DFT results

1. Ru (0001), bare, reaction [CH2O3S]H* + RuO4 → [CH2O3S]ORuO2(OH)* at a full inhibitor layer of methanesulfonic acid (bound by MeSO3H → CH3SO3* + ½ H2; 5.7 per nm²), simulation cell cross-section 1.57 nm²: r2SCAN+rVV10 Bader charge on the reacting C atom in the transition state -0.26 e, Bader charge on the reacting H atom in the transition state 0.61 e
2. W (110), bare, reaction toluidine → C7H8N* + H* (by C-H scission; toluidine = p-toluidine), simulation cell cross-section 1.13 nm²: r2SCAN+rVV10 Bader charge on the reacting C atom in the transition state -0.11 e, Bader charge on the reacting H atom in the transition state -0.17 e
3. bare NiAl(110) surface, etch step CH3F(g) → CH3 (on 1 Al and 2 Ni) + F (on 1 Al) (CH3F breaking its C-F bond), 0.92 nm^2 surface supercell: r2SCAN+rVV10 Bader charge on the reacting C atom in the transition state 0.09 e, Bader charge on the reacting F atom in the transition state -0.80 e
4. bare TiN(100) surface, reaction InMe3 → C3H8In* + H* (by C-H scission, on the surface's metal atoms; InMe3 = trimethylindium), simulation cell cross-section 1.16 nm²: r2SCAN+rVV10 Bader charge on the reacting C atom in the transition state -0.70 e, Bader charge on the reacting H atom in the transition state -0.25 e
5. bare Mo(110), reaction Ru(EtCp)2 → C14H17Ru* + H* (by C-H scission; Ru(EtCp)2 = bis(ethylcyclopentadienyl)ruthenium) at a full inhibitor layer of 3-hexyne (bound by hexyne → C6H9* + ½ H2; 3.3 per nm²), less one molecule per cell,, 1.54 nm² cell: r2SCAN+rVV10 Bader charge on the reacting C atom in the transition state -0.27 e, Bader charge on the reacting H atom in the transition state -0.21 e
6. otherwise H-covered 4H-SiC(11-20), reaction Br* + H* → HBr(g) (recombinative desorption) at two bonded surface atoms (Si-Br and C-H), 1.07 nm² cell: r2SCAN+rVV10 (remark: the saddle may be that of another motion) Bader charge on the reacting C atom in the transition state -2.78 e, Bader charge on the reacting Si atom in the transition state 2.73 e, Bader charge on the reacting H atom in the transition state 0.16 e, Bader charge on the reacting Br atom in the transition state -0.10 e
7. bare Co(0001), reaction MoCp2H2 → C10H11Mo* + H* (by C-H scission; MoCp2H2 = bis(cyclopentadienyl)dihydridomolybdenum), 0.84 nm² cell: r2SCAN+rVV10 Bader charge on the reacting C atom in the transition state -0.31 e, Bader charge on the reacting H atom in the transition state -0.09 e
8. clean GaN(0001)-(2×2) with Ga adatoms, reaction CH4(g) → CH3* + H* (dissociative adsorption; CH3 goes to the Ga rest atom and H to the Ga adatom) at an adatom and the nearest rest atom (bare Ga and bare Ga), periodic surface cell, 1.05 nm²: r2SCAN+rVV10 Bader charge on the reacting C atom in the transition state -0.46 e, Bader charge on the reacting H atom in the transition state 0.00 e